## Na₆InBr₈ (#225)
r2SCAN+rVV10 results
total magnetic moment per atom: 0.0 μ_B/atom

## Y₂ScZr (#99)
r2SCAN results
total magnetic moment per atom: 0.0 μ_B/atom

## Rb₂HgMnBr₆ (#12)
r2SCAN+U+rVV10 results
total magnetic moment per atom: 0.0 μ_B/atom

## Ba₃Cu₃Sc₃InO₁₂ (#23)
r2SCAN+U results
total magnetic moment per atom: 0.1 μ_B/atom

## V2Rh3Pd3 (Pmmm)
r2SCAN results
total magnetic moment per atom: 0.0 μ_B/atom

## Mn₂Au₈In (#12)
r2SCAN results
total magnetic moment per atom: 0.0 μ_B/atom

## Mn3Si (Pm-3n)
r2SCAN results
total magnetic moment per atom: 0.0 μ_B/atom

## Ti₃MnB₄ (#47)
r2SCAN results
total magnetic moment per atom: 0.0 μ_B/atom

## KNi(N₂HS₂)(CN)₂ (#14)
r2SCAN+rVV10 results
total magnetic moment per atom: 0.0 μ_B/atom

## Rh₂NiSi (#225)
r2SCAN results
total magnetic moment per atom: 0.0 μ_B/atom

## Ra₂GdOsO₆ (#225)
r2SCAN results
total magnetic moment per atom: 0.0 μ_B/atom

## Co₄TeO₈ (#2)
r2SCAN+U results
total magnetic moment per atom: 0.1 μ_B/atom

## MgPtAsO₆ (#163)
r2SCAN results
total magnetic moment per atom: 0.1 μ_B/atom

## RbNp₂F₈ (#12)
r2SCAN results
total magnetic moment per atom: 0.6 μ_B/atom

## Ni₁₃Pd₂ (#2)
r2SCAN results
total magnetic moment per atom: 0.7 μ_B/atom

## V2Co3Al (Cmmm)
r2SCAN results
total magnetic moment per atom: 0.7 μ_B/atom

## LaY₂Pd (#63)
r2SCAN results
total magnetic moment per atom: 0.3 μ_B/atom

## HgMn4Cl8 (C2/m)
r2SCAN+U results
total magnetic moment per atom: 0.0 μ_B/atom

## SrCa₂CuF₈ (#2)
r2SCAN+U results
total magnetic moment per atom: 0.1 μ_B/atom

## CoSiF6 (R-3)
r2SCAN+U results
total magnetic moment per atom: 0.0 μ_B/atom

## Sr₃RuO₆ (#14)
r2SCAN results
total magnetic moment per atom: 0.2 μ_B/atom

## Ba₄PaRu₃O₁₂ (#8)
r2SCAN results
total magnetic moment per atom: 0.0 μ_B/atom

## Na₂U₂PuSe₆ (#12)
r2SCAN+rVV10 results
total magnetic moment per atom: 0.9 μ_B/atom

## Ra₂CrUO₆ (#225)
r2SCAN+U results
total magnetic moment per atom: 0.2 μ_B/atom

## AcPdIrO6 (P-31c)
r2SCAN results
total magnetic moment per atom: 0.0 μ_B/atom

## Tl₃Ba₂NpTe₆ (#12)
r2SCAN+rVV10 results
total magnetic moment per atom: 0.0 μ_B/atom

## Ba₂Co(PO₄)₂ (#14)
r2SCAN+U results
total magnetic moment per atom: 0.0 μ_B/atom

## CsLi₂CeBr₆ (#148)
r2SCAN+U results
total magnetic moment per atom: 0.1 μ_B/atom

## GdPdBi (#216)
r2SCAN+rVV10 results
total magnetic moment per atom: 0.0 μ_B/atom

## Ti₅TaC₄ (#12)
r2SCAN results
total magnetic moment per atom: 0.0 μ_B/atom

## Co₂Ni₅Pt (#55)
r2SCAN results
total magnetic moment per atom: 1.0 μ_B/atom

## La₅ScMg₂ (#139)
r2SCAN results
total magnetic moment per atom: 0.0 μ_B/atom